First-principles data

compound & space group & theory & remark & result \\
\hline
orthorhombic La2Ni2Zn & Immm & DFT-r2SCAN & - & ΔEf -0.3 eV atom⁻¹ \\
tetragonal rubidium tetrabromopalladate & P4/mmm & DFT-HSE06 & - & computed smallest direct band-gap energy Eg,dir 2.67 eV \\
antiperovskite Ce3InN & - & DFT-PBE & - & highest magnetic moment on any atom 0.65 μ_B; μ_0M_s 0.23 T; spin polarization ratio at the Fermi energy (absolute value) 25 %; energy gain of the FM state over the most stable alternative spin configuration 25 meV per magnetic atom \\
rhombohedral cesium dichloroiodide & R-3m & the study of doping limits (r²SCAN+rVV10, against HSE06's band edges) & - & n-type pinning energy below the CBM 1.13 eV; lowest Fermi level attainable by p-type doping, referenced to the VBM 0.10 eV; lower of the n-type and p-type doping limits 0.10 eV \\
4H-Al3GaN4 (thickness 3.2 µm, doping 2e15 cm⁻³) & - & PBE bands corrected to HSE06 with PBE electron-phonon scattering, in energy-diffusion and device equations & - & BV 1510 V; critical electric field strength Ecr 4.78 MV/cm \\
Ir3ZnB2 & P6/mmm & DFT-r2SCAN & - & volume per atom 13 Å³/atom \\
CsMgPO4·6H2O & F-43m & r²SCAN+U, scaled to measurement & - & photoluminescence (PL) emission energy of divalent manganese from r2SCAN with a Hubbard U correction 1.99 eV \\
beryllium-doped BAs with a dopant concentration of 10^19 cm⁻³, grown at 900 °C and anion share 0.5 & - & VASP (PBEsol with hybrid band edges) & in holes, at the solubility limit & base-10 logarithm of the doping limit per cm³ 19.22 \\